Simulation summary

When orthorhombic Nb2WCrN4 in Amm2 ((001) biaxial strain, ε = +2%) is calculated with GGA-PBEsol, the density of states within about 0.2 eV of the Fermi level is 0.393 states/eV per atom, the spin polarisation near the Fermi level is 63.01 %, the largest spin moment on one atom is 1.612 μB, the energy relative to the unstrained cell is 17.23 meV/atom and the mean in-plane stress, positive in tension is 13.44 GPa.